Simulation summary

With r2SCAN ΔSCF on r2SCAN+rVV10 geometries, we obtain for an S atom (in C2H5S; bonded to C, and to 3 Mo of the surface) of reacted EtSH (split into C2H5S (on Mo) and H (on Mo)) on Mo(110)-(2×1) with 0.5 ML of O in threefold hollow sites (coverage 0.89 per nm²) (remark: its lab check passed, but had no case like this; other products may be lower) a S 2p3/2 BE (vs. EF, one-point calibration to experiment) of 162.22 eV.